First-principles data

formula; space group; system; functional; remark; result
lithium tetraiodoaluminate; I41md; -; optB88-vdW; doubtful: it includes the strain energy of another functional's geometry; configurational energy (P-4m2 ordering taken as zero) -158.1 meV/atom
Ga3K2Mg3; R3m; -; PET-MAD-S 1.6 (machine-learned potential); without LO-TO splitting; maximum zone-center phonon frequency (no LO-TO splitting) 226 cm-1
Se8Sn3Ta; -; 2D sheet, under an in-plane biaxial strain of +3%; r2SCAN+rVV10; -; vacuum work function 5.87 eV
Co2SnZn; P4/mmm; ferromagnetic; GGA-PBEsol; -; calculated electronic band gap 0.00 eV